DFT results

LDA gives Zr3TiCo2Ni2Ge4 [Pm] (remark: doubtful: it includes the strain energy of another functional's geometry) a ΔH_mix relative to Zr2CoNiGe2 (Pmc21) and Ti2CoNiGe2 (Pmc21) of 7.355 meV atom⁻¹.